Calculated properties

| Crystal | System | Method | Remark | Si-29 contact hyperfine constant [MHz] | Anisotropic HF interaction constant b for ²⁹Si (defined by A∥ = a + 2b) [MHz] |
|---|---|---|---|---|---|
| diamond cubic silicon | C interstitial defect, charge -1, spin 1/2, about Cs symmetry, nucleus: Si with 4 Si at 2.32 to 2.36 Å, 3.68 Å from the atom with the most spin, mean of 2 alike | HSE06 hybrid DFT | the isotropic part lacks core polarization | -23.1 | -2.57 |